Calculated properties

tetragonal MgSiAs2(110) covered by monoclinic Ga2S3(010) / r2SCAN+rVV10 with HSE06 band edges / barrier height for holes going from the film to the substrate: -0.70 eV / barrier height for electrons going from the substrate to the film: 0.52 eV
tetragonal BaTiO3(110) covered by orthorhombic Bi2S3(100) / r2SCAN+rVV10 with HSE06 band edges / barrier height for holes going from the film to the substrate: 0.99 eV
tetragonal Rb2HgO2(001) covered by cubic AlAs(100) / r2SCAN+rVV10 with HSE06 band edges / barrier height for holes going from the film to the substrate: 2.94 eV / barrier height for electrons going from the substrate to the film: 1.52 eV
tetragonal BaTiO3(100) covered by trigonal ThCu2P2(0001) / r2SCAN+rVV10 with HSE06 band edges / barrier height for holes going from the film to the substrate: 2.76 eV / barrier height for electrons going from the substrate to the film: -0.17 eV
cubic BN(100) covered by cubic SrMnO3(100) / r2SCAN+rVV10 with HSE06 band edges / barrier height for holes going from the film to the substrate: -0.17 eV / barrier height for electrons going from the substrate to the film: -4.01 eV
Fm-3m HfO2(110) on R3m BaTiO3(11-20) / r2SCAN+rVV10 with HSE06 band edges / barrier height for holes going from the film to the substrate: 0.12 eV / barrier height for electrons going from the substrate to the film: 1.88 eV
cubic ZnGa2O4(110) covered by orthorhombic Na2S5(110) / r2SCAN+rVV10 with HSE06 band edges / barrier height for holes going from the film to the substrate: 2.45 eV / barrier height for electrons going from the substrate to the film: 0.81 eV
I-42d CuBSe2(101) on F-43m BeSe(110) / r2SCAN+rVV10 with HSE06 band edges / barrier height for holes going from the film to the substrate: 1.37 eV / barrier height for electrons going from the substrate to the film: 0.38 eV
cubic GaN(110) covered by hexagonal InGaO3(10-12) / r2SCAN+rVV10 with HSE06 band edges / barrier height for holes going from the film to the substrate: -1.39 eV / barrier height for electrons going from the substrate to the film: -1.10 eV
hexagonal Ba4Ta2O9(0001) covered by tetragonal ZrO2(101) / r2SCAN+rVV10 with HSE06 band edges / barrier height for holes going from the film to the substrate: -3.87 eV / barrier height for electrons going from the substrate to the film: -3.78 eV
F-43m SiC(110) on Fm-3m PbF2(110) / r2SCAN+rVV10 with HSE06 band edges / barrier height for holes going from the film to the substrate: 3.47 eV
tetragonal ZnGeAs2(100) covered by cubic Si(100), coincidence cell 2 / r2SCAN+rVV10 with dielectric-dependent hybrid r2SCAN band edges (remark: this method missed its lab check) / barrier height for holes going from the film to the substrate: -0.47 eV / barrier height for electrons going from the substrate to the film: -0.33 eV